compound & case & method & remark & activation energy from the adsorbed state [eV] & relative energy of the transition state (zero = separated reactants) [eV] & reverse activation energy from the adsorbed products [eV] & effective energy barrier including the desorption step (largest climb from any state to any later state) [eV] \\
\hline
hydrogen-passivated silicon (001) 2×1 surface having SB steps without rebonded edge atoms & reaction Si2H6(g) + H* → Si2H5* + H2(g) (exchange with a surface group; the molecule's Si atom gives one of its own H atoms to the leaving group, and takes the surface's) at a surface Si atom at a step's edge, 4.73 nm² cell & ωB97M-V//r2SCAN+rVV10 with a CCSD(T) cluster correction & not checked against measurements & 2.29 & 1.90 & 2.10 & 2.29 \\